Crystal, Symmetry, System, Theory, Remark, Interstitial hydrogen binding energy [eV], Change in cell volume induced by one extra hydrogen atom [Å3]
orthorhombic beryllium silicon nitride, No. 33, H in an interstitial position (Hᵢ), r²SCAN, in a cell of 32 atoms, -3.55, 2.5